Simulation summary

At the r²SCAN on r²SCAN+rVV10 geometries level, a surface Hf atom (bonded to 4 F and 4 O; 2.2 Å below the adsorbate-free surface's top heavy atom) beside intact adsorbed hexafluoroacetylacetone (enol) on monoclinic HfO2(-111) fluorinated to 18.3 F atoms/nm² (at a coverage of 0.76/nm²) (remark: the surface is metastable, as it has a lower form; a bond of the surface opens) shows a Bader charge of Hf (ground state) of 2.75 e and a Bader charge of Hf (with the core hole, counting its charge) of 2.94 e. At the r²SCAN on r²SCAN+rVV10 geometries level, a Hf atom (in H2HfI2N; bonded to N and 2 I, and to 2 O of the surface) of the adsorbed product of the step O-HfI3* + NH3 → O-HfI2(NH2)* + HI (earlier: HfI4 binds at O-H and loses I as HI) on α-cristobalite SiO2(101) surface with 4.9 single silanol groups per nm² (at a coverage of 0.61/nm²) (remark: the product may have lower forms) shows a Bader charge of Hf (ground state) of 2.35 e, a Bader charge of Hf (with the core hole, counting its charge) of 2.29 e and an adsorbate's gain of Bader electrons with the core hole (which overstates the charge transfer) of 0.27. According to r2SCAN meta-GGA, a Hf atom (bonded to 6 O at 1.95 to 2.20 Å; bonded to the added O; 3.9 Å into the amorphous HfO2 from the electrode's outer plane) at interstitial O (4.3 Å into the amorphous HfO2 from the electrode's outer plane) in a stack of TiN(001)/a-HfO2/TiN(001) MIM structure with 5.2 added oxygen atoms per nm² (remark: one small model of the interface; the stack has a lower, rebuilt form; includes a wider rearrangement of the stack; atoms move off their sites) has a Bader charge of Hf (ground state) of 2.73 e and a gain of electrons on the atom with a core hole (in the bands within about 1 eV of the Fermi level) of 0.06.